Calculated properties

At the level of a mean-field microkinetic model on rev-vdW-DF2 (worse than guessing on published processes), thermal ALD of Ir on Ir(211) from Ir(C2H4)2(acac), then H2O (doses: 10 Pa for 2 s then 100 Pa for 10 s, with 5 s purges, acac: acetylacetonate) (remark: this model missed its lab check; every site acts as a step edge in the model; the model has no sink for the precursor's carbon, so any that stays limits growth; self-limited growth) shows a net Ir growth per cycle (300 °C) of 2.4 atoms/nm² and a net Ir growth per cycle (400 °C) of 2.5 atoms/nm².

At the r2SCAN with a full core hole level, an O atom (neighbours Ga at 1.83 Å (which has 4 O), Zn at 2.00 Å (4 O), Zn at 2.01 Å (4 O), Zn at 2.30 Å (5 O)) in amorphous gallium zinc oxide with an atomic Ga:Zn ratio of 1:5 (defect-free, quenched sample 1, 1 eV broadening, energy scale calibrated to ZnO's measured peak) (remark: such values missed their lab check; a learned potential made the glass) shows an onset of the O K-edge absorption (where the cross-section reaches 0.25 Mb) of 532.20 eV, a centroid of the O K-edge absorption (over 528 to 548 eV) of 538.37 eV, a peak energy of the O K-edge absorption (1st of 2 peaks) of 535.1 eV and a peak energy of the O K-edge absorption (2nd of 2 peaks) of 539.5 eV.

At the HSE06 level, interstitial oxygen near the 4H-SiC(1-100)/SiO2 interface (0.0 Å into the 4H-SiC from interface 2, bonded to 1 C + 1 Si at charge +1, bonded to 2 Si at charge -2) (remark: one site in one model; a metastable level; its rebonding leaves an atom further out short of a bond; the defect moves or rebonds away from this site; its depth differs with its charge; this method missed its lab check; includes rebonding) shows a vertical level above valence band of 4H-SiC (charge -1 to -2) of 3.02 eV, a relaxation energy after the vertical transition (charge -1 to -2) of 0.80 eV and a mass-weighted displacement ΔQ between the charge states (-1/-2) of 19.3 amu^½ Å.

At the optB88-vdW//rev-vdW-DF2 level, the reaction CuCl* + H* → Cu* + HCl* on Al/Cu-terminated η2-CuAl(001) (axes b < c < a) (remark: this method puts whole depositions too far uphill) shows a reaction energy (each species adsorbed separately) of 1.96 eV.

At the RPBE ΔSCF on r2SCAN+rVV10 geometries level, a surface Al atom (bonded to 6 Al, and to F of the adsorbate; 0.4 Å above the adsorbate-free surface's top heavy atom) beside reacted hexafluorobutadiene (split into 2 × F (on Al) and C4F4 (on Al)) on bare (111)-oriented aluminum surface (coverage 0.91 per nm²) (remark: its lab check passed, but had no case like this; other products may be lower) shows a core-level Al 2p3/2 binding energy (from the Fermi level, calibrated to one measured line) of 72.89 eV and a core-level Al 2p3/2 binding-energy shift (relative to the substrate's own line) of 0.24 eV.

According to RPBE//rev-vdW-DF2, AlCp adsorbed on Al/Cu-terminated θ-CuAl2(101) (remark: the same calculation in rev-vdW-DF2 missed its lab check) has a formation energy (against AlCp(g)) of -1.12 eV and a formation energy (against Al(s), CH4(g) and H2(g)) of 6.10 eV.

According to ωB97M-V/SMD//B3LYP-D4 with 12 explicit outer waters, the aqueous equilibrium [Ce(H2O)8]³⁺ + C6H6NO6³⁻ ⇌ [Ce(C6H6NO6)(H2O)5] + 3 H2O (ligand, in any protonation state: nitrilotriacetate) (remark: this method missed its lab check; the method's mean absolute error on like measurements is 2.5 log units) has a log10 of the binding constant at 25 °C of 15.7 and a standard Gibbs energy of reaction at 25 °C of -89.6 kJ/mol.

According to DD-r2SCAN, the point defect Os_Ti in rutile titanium(IV) oxide (net spin 0 μB at charge +4 and 1 μB at charge +3) (remark: an unsure charge correction; depends on the cell's size; the host also self-traps holes; such values missed their lab check) has a vertical photoionization energy (hole release from charge +4) of 1.54 eV.

According to PBEsol on rescaled r2SCAN geometries, a free-standing 1.1 nm thick (111) film of OsSi (Pm-3m) (13 atomic layers, both faces Si-terminated, 300 K, current along [1-21]) (remark: not checked against measurements) has a ballistic conductance per width of 8.75 G₀/nm, a ballistic conductance per cross-sectional area of 0.615 ×10¹⁵ S/m², a ratio to the bulk's ballistic conductance per area of 1.29 and a ratio to the bulk's conductivity (at the same constant relaxation time) of 0.913.

At the RPBE on r2SCAN geometries level, the point defect Si_C in molybdenum hemicarbide (#60) (rich limits set by the pure elements or spontaneous vacancies, ignoring other compounds) (remark: not checked against measurements) shows a solution energy (Mo-rich, Si from bulk Si) of 2.55 eV and a solution energy (C-rich, Si from bulk Si) of 3.10 eV.

According to PBEsol, monoclinic (P21/c) ZrO2 with Sn on 6.25% of the cation sites (clamped to the polar phase's (001) plane at 0% biaxial strain, in its own lowest orientation, one quasi-random Zr30Sn2O64 cell) (remark: not checked against measurements) has an energy relative to the polar Pca21 film of -41.3 meV per formula unit.

At the r2SCAN on HSE06 geometries level, the point defect Ni_Hf in hafnium(IV) silicate (#141) (charge 0, spin 1, about C1 symmetry, nucleus: O with 1 Si at 1.61 Å, 1 Ni at 2.02 Å and 1 Hf at 2.08 Å, 2.02 Å from the atom with the most spin) shows a quadrupole coupling eQVzz/h of ¹⁷O of -2.92 MHz and a net spin on the atom (in its Voronoi cell) of 0.064 electrons.

At the harmonic transition-state theory on r2SCAN+rVV10//rev-vdW-DF2 level, SiCl2F* → SiCl2* + F* on Si/Ti-terminated Ti5Si3(0001) (remark: the same calculation in rev-vdW-DF2 missed its lab check on barriers; run without spin, with rev-vdW-DF2's change with spin added; the program warned about an electronic state; the barrier may be too low, as DFT didn't follow the whole path) shows a log10 of the forward rate constant in s⁻¹ (200 °C) of 4.0, a log10 of the forward rate constant in s⁻¹ (300 °C) of 5.6, a log10 of the forward rate constant in s⁻¹ (400 °C) of 6.7 and a log10 of the backward rate constant in s⁻¹ (300 °C, per site at unit coverages) of -4.2.

According to PBEsol on HSE06 geometries, an O vacancy with added N (charge +4; spin moment 1 μB; 1.5 Å into the amorphous Al2O3 from the interface; nearest its centre are N at 0.0 Å, O at 1.3 Å and O at 1.3 Å) in a stack of amorphous Al2O3 film on amorphous InGaZnO4 (remark: atoms' shifts narrowly missed their lab check; one small model of the interface; includes a wider rearrangement of the stack; an unsure alignment; atoms move off their sites) has an initial-state O 1s binding-energy shift caused by the defect (one atom 1.3 Å from the defect's centre, the lower in value of 2 sorts there) of 2.03 eV, an initial-state O 1s binding-energy shift caused by the defect (one atom 1.3 Å from the defect's centre, the higher in value of 2 sorts there) of 2.52 eV, an initial-state In 3d binding-energy shift caused by the defect (one atom 2.2 Å from the defect's centre) of 0.67 eV, an initial-state Al 2p binding-energy shift caused by the defect (one atom 2.7 Å from the defect's centre) of 0.39 eV, an initial-state Al 2p binding-energy shift caused by the defect (one atom 2.8 Å from the defect's centre) of 0.99 eV and an initial-state O 1s binding-energy shift caused by the defect (one atom 2.9 Å from the defect's centre) of -0.22 eV.

According to ωB97M-V/SMD//B3LYP-D4, H3PO4 attack on a SiF3-OSi(OH)3 cluster representing SiO2 with Si–O bond rupture in aqueous medium (no further explicit waters, etchant at 1 mol/L, associative path) (remark: this method missed its lab check) has a Gibbs energy of the reactant complex relative to the separated reactants (25 °C) of 9.3 kJ/mol, a Gibbs energy of the first transition state relative to the separated reactants (Si-O forms, 25 °C) of 16.4 kJ/mol, a Gibbs energy of the first intermediate relative to the separated reactants (adduct, 25 °C) of 10.4 kJ/mol, a Gibbs energy of the second intermediate relative to the separated reactants (adduct, 25 °C) of 45.8 kJ/mol, a Gibbs energy of the third transition state relative to the separated reactants (Si-O breaks, 25 °C) of 56.2 kJ/mol and a Gibbs energy of the product complex relative to the separated reactants (25 °C) of 36.4 kJ/mol.

At the r2SCAN level, the point defect Fe_Si in cobalt disilicide (#225) (rich limits set by the pure elements or spontaneous vacancies, ignoring other compounds) (remark: not checked against measurements) shows a solution energy (Co-rich, Fe from bulk Fe) of 0.39 eV and a solution energy (Si-rich, Fe from bulk Fe) of 1.01 eV.

According to r2SCAN+rVV10, zinc blende GaN co-doped with 16.7% Be and 16.7% Hf on the cation sites (stress-free, one quasi-random Ga32Be8Hf8N48 cell) (remark: not checked against measurements; sensitive to the k-mesh or electronic state) has an energy relative to the wurtzite phase of 22.0 meV per formula unit.

According to LDA on r2SCAN+rVV10 geometries, a freestanding ZrO2 membrane with (111) faces and 6 cation layers, derived from the polar oIII polymorph (Pca2_1) (polar axis c, with 1 × (OH⁻ added on the positive face and H⁺ added on the negative face), doped with 2 Gd for Zr and 1 O vacancy per 46 Å² cell, dopants in the outermost cation layer at the polarization's positive face) (remark: the same calculation in r2SCAN+rVV10 missed its lab check; includes a lasting rearrangement of the host; the doped film is only metastable with the dopants in the middle) has a segregation energy from the film's middle (negative if favorable) of -0.972 eV per Gd.

According to binary-encounter-Bethe (BEB) theory on G0W0 levels//ωB97X-D3(BJ), gaseous Ir(acac)(C4H6) (name: (acetylacetonato)(butadiene)iridium) (remark: not checked against measurements) has a peak total electron-impact ionization cross section of 35.3 Å² and an electron energy at the peak of the ionization cross section of 74 eV.

At the r2SCAN level, an O atom (bonded to 2 Ga and 2 Zn; 2.43 Å from the defect) at an O vacancy (charge +2; the missing O was bonded to 4 Zn; nearest metals Zn at 2.3 Å, Zn at 2.5 Å, Zn at 2.7 Å, Zn at 2.7 Å and Ga at 3.3 Å) in amorphous gallium zinc oxide with an atomic Ga:Zn ratio of 1:1 (remark: not checked against measurements; a learned potential made the glass; without the cell's charged background, about 0.2 eV higher per unit of positive charge; with the core hole its sign may differ) shows an initial-state O 1s binding-energy shift (relative to its element's mean in the defect-free film) of 0.81 eV and an initial-state O 1s binding-energy shift (relative to the same atom without the defect) of 0.81 eV.

According to r2SCAN+rVV10, the reaction Si-O + HBr → Si-Br + H-O of one molecule with one Si-O bond in a-La2Si2O7 (at one 1.66 Å bond picked as typical, with the attacked Si bonded to 4 O, and the leaving O to 2 Si at an angle of 118° to the bond) (remark: barely checked against measurements; a learned potential made the glass; other bonds change too; probably about 0.2 eV too low, to judge by coupled cluster on molecules; the search is unsure in glasses with a metal; the highest of 3 saddles; a higher saddle may lie on the way) has a transition-state energy (relative to the free gas and the empty glass) of 1.94 eV.

According to PBEsol on rescaled r2SCAN geometries, I trapped at a vacancy of N in TiAlN2 (I41/amd) (I next to 3 Al and 3 Ti and 10 N, including the vacancy's formation, I taken from I2 gas, removed N referred to the pure element) (remark: not checked against measurements; the small cell strains the trapped impurity, raising its energy) has a solution energy (without zero-point energy) of 11.72 eV and a solution energy (with zero-point energy from r2SCAN) of 11.76 eV.

At the PBEsol on HSE06 geometries level, the Mg_Ti-H_i associate in tetragonal strontium titanium oxide (#140) (charge 0, spin 1/2, about C1 symmetry, nucleus: O with 2 Ti at 1.95 to 1.98 Å and 3 Sr at 2.61 to 2.77 Å, 2.68 Å from the atom with the most spin) (remark: this charge is never the stable one; some of the distortion may be the host's own) shows an isotropic ¹⁷O hyperfine coupling a of -4.68 MHz, an axial ¹⁷O hyperfine coupling b (A∥ = a + 2b) of -11.3 MHz, a quadrupole coupling eQVzz/h of ¹⁷O of -1.04 MHz and a net spin on the atom (in its Voronoi cell) of 0.072 electrons.

At the HSE06 level, the point defect Ru_i in 2H-molybdenum(IV) telluride (#194) (remark: a lower state may be missing; a charge may not be stable; this method missed its lab check) shows a lowest stable charge of -2 e.

At the RPBE//rev-vdW-DF2 level, CH3CHC* → CH2CHC* + H* over the clean Al-terminated D023-ZrAl3(110) surface (remark: not checked against measurements) shows a reaction energy (each species adsorbed separately) of 0.21 eV.

According to r2SCAN with a full core hole, an O atom (neighbours In at 2.09 Å (which has 6 O), In at 2.09 Å (6 O), In at 2.13 Å (6 O)) in amorphous In-Zn oxide (In:Zn = 5:1) (defect-free, quenched sample 1, 1 eV broadening, energy scale calibrated to ZnO's measured peak) (remark: such values missed their lab check; a learned potential made the glass) has an onset of the O K-edge absorption (where the cross-section reaches 0.25 Mb) of 531.25 eV, a centroid of the O K-edge absorption (over 528 to 548 eV) of 537.99 eV, a peak energy of the O K-edge absorption (1st of 2 peaks) of 533.1 eV and a peak energy of the O K-edge absorption (2nd of 2 peaks) of 537.5 eV.

At the DD-PBE0 on HSE06 geometries level, the Be_B-V_N associate in cubic boron nitride (charge +1, spin 1/2, about C3v symmetry, nucleus: B with 4 N at 1.52 to 1.59 Å, 2.58 Å from the atom with the most spin, mean of 6 alike) shows an isotropic ¹¹B hyperfine coupling a of 1.14 MHz, an axial ¹¹B hyperfine coupling b (A∥ = a + 2b) of 0.62 MHz, a quadrupole coupling eQVzz/h of ¹¹B of 0.54 MHz and a net spin on the atom (in its Voronoi cell) of 0.002 electrons.

At the rev-vdW-DF2 level, the band of the antisymmetric Si-N stretch of NH bonded to two Si (mixed with the bend of NH bonded to two Si; 9 modes per cell) on (0001) surface of β-Si3N4 bearing 6.0 NH2 and 6.0 NH per square nanometer (1.5 nm² cell) (remark: such values missed their lab check in r2SCAN+rVV10) shows a harmonic wavenumber (intensity-weighted mean) of 931 cm-1.

According to rev-vdW-DF2, the band of the symmetric N-C stretch of CH3 bonded to N (one mode per cell) at the reacting site after the step SiMe3(NMe2) → SiMe3* + NMe2* on Cu(100) with no preadsorbed species (1.0 nm² cell) (remark: such values missed their lab check in r2SCAN+rVV10; the product may have lower forms) has a harmonic wavenumber of 899 cm-1.

According to HISS, arsenic occupying an indium lattice site near the interface of HfO2 on In-terminated InAs(001) (6.7 Å into the InAs from interface 2, the lower cation-terminated (001) face of InAs against HfO2, at a site bonded to 4 As) (remark: one site in one model; shallow levels aren't counted) has a stable charge with the Fermi level at the VBM of InAs of 2 e and a stable charge with the Fermi level at the CBM of InAs of 1 e.

According to r2SCAN on HSE06 geometries, the Hf_Al-V_O associate in α-aluminium oxide (#167) (charge -1, spin 1, about C1 symmetry, nucleus: O with 4 Al at 1.82 to 1.97 Å, 3.15 Å from the atom with the most spin) (remark: the ground state is unsure; in a test radical the isotropic part was over 25% off the all-electron value) has an isotropic ¹⁷O hyperfine coupling a of -27.0 MHz and an axial ¹⁷O hyperfine coupling b (A∥ = a + 2b) of -3.22 MHz.

According to r2SCAN+rVV10, one H2O molecule in Si30B8O72 model of borosilicate glass with four B for every 15 Si (at one cell's bottleneck, in a ring of 6 Si, 2 B and 8 O atoms, centred 2.18 Å from the nearest atom of the undisturbed glass, closest contact H to O 1.62 Å) (remark: not checked against measurements; the glass is a bond-switching model) has a barrier to permeation (highest point of the easiest path through the glass, relative to the free gas) of 0.35 eV, a barrier to diffusion (highest point of the easiest path through the glass, relative to the lowest site) of 0.95 eV and a zero-point correction to the barrier to permeation of 0.12 eV.